Simulation summary

1. pristine palladium (111) substrate, Si atom (in Cl2Si; bonded to 2 Cl, and to 3 Pd of the surface) of reacted SiH2Cl2 (split into Cl2Si (on Pd) and 2 × H (on Pd)), coverage 0.95 × 10¹⁴ cm⁻²: PBEsol ΔSCF on r²SCAN+rVV10 geometries (remark: not checked against measurements; other products may be lower) vacuum-referenced Si 2p3/2 binding-energy shift (work function of the adsorbate-free surface added) vs. gas-phase SiH2Cl2 (Si bonded to 2 H and 2 Cl) -2.70 eV
2. Σ3 (110) twist grain boundary in bcc Mo, uniaxial tension normal to the boundary at 0 K, in-plane lattice fixed, 39-site bicrystal, narrowest width 2.7 Å, boundary spacing 15 Å, 450 eV plane-wave cutoff, strain relative to the clean bicrystal's length: r²SCAN Mo–Mo separation of the most stretched neighbour pair at 0% strain 2.70 Å, radius of the largest empty sphere between nuclei at 0% strain 1.9 Å
3. amorphous Si2N2O, reaction Si-N + H2S → Si-SH + H-N of one molecule with one Si-N bond, at one 1.75 Å bond picked as typical, with the attacked Si bonded to 1 O and 3 N, and the leaving N to 3 Si at angles of 87° and 134° to the bond: transition-state theory on r²SCAN+rVV10 (remark: not checked against measurements; a learned potential made the glass; the attacked bond doesn't fully break; no tunnelling or back reaction) lg A at 25 °C (prefactor A in s⁻¹, incl. ZPVE contribution) 13.3, log10 rate coefficient (s⁻¹, molecule already at the bond, 400 °C) -15.2, log₁₀ k_eff (effective rate per bond in s⁻¹, equilibrium with 1 bar gas, 400 °C) -24.1, lg A at 400 °C (prefactor A in s⁻¹, incl. ZPVE contribution) 12.7, log10 rate coefficient (s⁻¹, molecule already at the bond, 900 °C) -3.5, log₁₀ k_eff (effective rate per bond in s⁻¹, equilibrium with 1 bar gas, 900 °C) -11.8
4. reaction Rh(acac)(cod)* → Rh(cyclo[CH2CH2CHCHCH2CHCHCH])(acac)* + H* on Rh(211) precovered with 7.9 NH per nm², 1.78 nm² cell, acac: acetylacetonate, cod: 1,5-cyclooctadiene: rev-vdW-DF2 (remark: the surface itself rearranges) length of the breaking C-H bond in the transition state 1.54 Å, transition-state imaginary-mode wavenumber with immobile slab atoms, sign dropped 811 cm⁻¹, net atomic Bader charges summed over the adsorbate in the transition state -0.07 e, zero-point energy contribution to the forward activation barrier -0.15 eV
5. the reaction SiH2Cl2* → SiHCl2* + H* on Si-terminated tetragonal WSi2(112) precovered with 8.0 Cl per nm², 1.24 nm² cell: harmonic transition-state theory on optB88-vdW//rev-vdW-DF2 (remark: the same calculation in rev-vdW-DF2 missed its lab check on clean surfaces' barriers; the layer has a lower arrangement that the search missed; the surface itself rearranges; counts from the reactant's rearranged layer; the top may be too high, as its layer is in a higher form than the reactant's; may include a further rebuilding of the surface) log10 of the reactive uptake coefficient at 300 °C, excluding site blocking by the layer -19.7
6. HfO2 in Pca21, Sr on Hf's site next to a vacancy of O, in its lowest form at each charge: HSE (remark: the supercell may bias an open shell's anisotropy; not checked against measurements) ε(-1/-2) − E_VBM at ΔV/V = -1.5% (hydrostatic) 4.943 eV, ε(-1/-2) − E_VBM at ΔV/V = +1.5% (hydrostatic) 4.876 eV, (-1/-2) charge transition level above the VBM at -2% biaxial strain in the (001) plane 4.974 eV, (-1/-2) charge transition level above the VBM at +2% biaxial strain in the (001) plane 4.833 eV, (-1/-2) charge transition level above the VBM at -1% strain under uniaxial stress along [100] 4.894 eV, (-1/-2) charge transition level above the VBM at +1% strain under uniaxial stress along [100] 4.919 eV
7. Cu(dmap)2 adsorbed on Al-terminated θ-CuAl2(001) precovered with 2.7 C2H5 per nm², 1.83 nm² cell, dmap: 1-dimethylamino-2-propoxide: rev-vdW-DF2 (remark: the surface itself rearranges; an adsorbed state may be short-lived) d_max(C-N) within the adsorbate 1.49 Å, Cu-N bond length of the adsorbed species 2.07 Å
8. homogeneous gas-phase protolytic reaction between Sn(CH3)3F and HF producing Sn(CH3)2F2 and CH4: ωB97X-D3(BJ) 298 K reaction entropy at 1 bar -2.6 J/(mol K), ΔZPVE from reactants to products 4.3 kJ mol⁻¹
9. additional hafnium atom in the amorphous W4N matrix, initially placed in the largest voids and relaxed, averaged over sites: r²SCAN (remark: a learned potential made the glass) QTAIM charge of Hf at the saddle point of the hop with the smallest migration barrier 1.42 e, volume of the Bader basin of Hf at the easiest hop's saddle 13.3 Å³, on-site magnetic moment of hafnium at the saddle point of the lowest-activation-energy hop 0 Bohr magnetons, d_NN(Hf) at the saddle point of the lowest-barrier hop 2.20 Å
10. the aqueous cleavage of the Si-O bond of Si(OH)3-OSi(CH3)3 (a cluster model of a silylated oxide or low-k film) by HF, 3 further explicit waters, etchant at 1 mol/L, associative path: LC-ωPBE-D3(BJ)/SMD//B3LYP-D4 (remark: this method missed its lab check; the change with temperature is unreliable) log10 k (Eyring, per bond, k in s⁻¹, 80 °C, 1 M etchant) 1.8
11. amorphous In-Ga-Zn oxide (In:Ga:Zn = 3:2:1), In atom (bonded to 5 O and 1 H; to 5 O without the defect; 2.24 Å from the defect) at an O vacancy holding one H (charge +1; as H on metal; the missing O was bonded to 2 In, 1 Ga and 1 Zn; nearest metals Ga at 1.8 Å, Zn at 2.1 Å, In at 2.2 Å, In at 2.5 Å and In at 3.4 Å): HSE06 on r²SCAN geometries (remark: such values missed their lab check, which had only other elements; a learned potential made the glass) C_Q(¹¹⁵In) -247 MHz
12. parallel bilayer of CdI2-type ZnCl2 on PtS2 in AbC CaB stacking, site letters run upward, cations lowercase and anions uppercase, layers constrained to equal in-plane lattice constants: HSE06-D3(BJ) on r²SCAN+rVV10 geometries (remark: not checked against measurements; sensitive to the layer spacing, which this method didn't relax) total energy referenced to the AbC AbC stacking order 82.84 meV per unit cell
13. amorphous In-Ga-Zn-O (In:Ga:Zn = 2:1:3), O atom (bonded to 1 In and 3 Zn; 2.86 Å from the defect) at an O vacancy (charge +2; the missing O was bonded to 1 In, 1 Ga and 2 Zn; nearest metals Zn at 2.1 Å, Zn at 2.3 Å, In at 2.4 Å, Ga at 2.4 Å and Zn at 3.3 Å): HSE06 on r²SCAN geometries (remark: such values missed their lab check; a learned potential made the glass) ¹⁷O quadrupolar coupling constant C_Q 2.21 MHz
14. shorted metal-ferroelectric-metal structure of Pca2_1 ZrO2(001) with Ti-terminated TiB2(0001) as top and bottom electrodes, 8 cation layers in the film, TiB2 (AlB2 prototype) strained to the film's in-plane lattice, sharp-interface monodomain model, P defined with respect to cubic fluorite, layers indexed from tail to head of P: r²SCAN+rVV10 (remark: not checked against measurements; the film became distorted at an interface) Fermi-level density of states of cation layer 1 0.12 per eV per cation, Fermi-level density of states of cation layer 2 0.012 per eV per cation, Fermi-level density of states of cation layer 3 0.0014 per eV per cation, Fermi-level density of states of cation layer 4 0.00073 per eV per cation, Fermi-level density of states of cation layer 5 0.0031 per eV per cation, Fermi-level density of states of cation layer 6 0.037 per eV per cation
15. periclase (MgO), point defect Pt_Mg, μ_tot(q = +1) = 1 μB, μ_tot(q = 0) = 2 μB: HSE ε(+/0) − E_v 3.31 eV, E_c − ε(+/0) 3.23 eV
16. cleavage of the Si–Si bond in the Si cluster model SiF3-SiH2OH by aqueous F⁻, 3 additional explicit waters, etchant concentration 1 mol/L, associative mechanism, alternative to the lowest-energy path located: LC-ωPBE-D3(BJ)/SMD//B3LYP-D4 (remark: this method missed its lab check) Δ‡G at 25 °C (greatest increase from the reactants or any preceding local minimum) 105.2 kJ mol⁻¹